Formula; System; Functional; Isotropic hyperfine parameter a for ¹⁷O [MHz]; Anisotropic ¹⁷O hyperfine coupling constant b (A∥ = a + 2b) [MHz]; Quadrupolar coupling constant χ of oxygen-17 [MHz]; net unpaired spin inside the atomic Voronoi polyhedron [electrons]
α-quartz silica; Si-site Mg neighboring Si-site C (MgSi–CSi), charge -1, spin 1/2, about C1 symmetry, nucleus: O with 1 Si at 1.66 Å, with the most spin; PBEsol on HSE06 geometries; -18.6; -107; -11.7; 0.743